First-principles data

Formula & Symmetry & Theory & Calculated least direct gap by G0W0 with spin-orbit coupling [eV] & Calculated excess of the least direct gap over the band gap by G0W0 with spin-orbit coupling [eV] \\
\hline
BiAuP$_{2}$S$_{6}$ & R3 & G₀W₀@r²SCAN (with r²SCAN's spin-orbit coupling added) & 2.69 & 0.26 \\
CsBa$_{2}$SiO$_{4}$F & I4/mcm & G₀W₀@r²SCAN (with r²SCAN's spin-orbit coupling added) & 7.05 & 0.02 \\
NaLiCa$_{4}$Sb$_{2}$O$_{2}$ & P-4m2 & G₀W₀@r²SCAN (with r²SCAN's spin-orbit coupling added) & 2.21 & 0.04 \\
MgInAlS4 & I-4 & G₀W₀@r²SCAN (with r²SCAN's spin-orbit coupling added) & 4.46 & 0.11 \\
ZnGeTeO6 & P42nm & G₀W₀@r²SCAN (with r²SCAN's spin-orbit coupling added) & 3.17 & 0.00 \\